Computed values

[PBE] HfZrO4(100) in Pmmn, film thickness 7.1 Å (remark: doubtful: it includes the strain energy of another functional's geometry): surface energy = 1.0 J/m2
[PBEsol] MnFeNi(110) in I4mm, film thickness 8.6 Å (remark: doubtful): surface energy = 2.9 J/m2
[optB88-vdW] HfSnS4(110) in Imma, film thickness 10.3 Å (remark: doubtful: it includes the strain energy of another functional's geometry): surface energy = 0.5 J/m2
[PBEsol] monoclinic ZrO2 in P21/c, (010) surface, 10.4 Å film: surface energy = 2.5 J/m2; vs lab value: ZrO2 (monoclinic, P21/c): mean surface energy 1.9 J/m² (surface enthalpy, derived from calorimetric data)